Crystal  Case  Method  Computed min. direct gap [eV]
normal spinel magnesium gallium oxide  (001) in-plane biaxial strain of +1.5%  PBE0@PBE  5.877